CaRhB<sub>4</sub> (space group Cmmm) / r²SCAN / mean atomic volume 10.1 Å³ per atom